DFT results

Within r2SCAN, Na6ZnF8 [#225] is found to have a mean electron mass of 0.58 electron masses.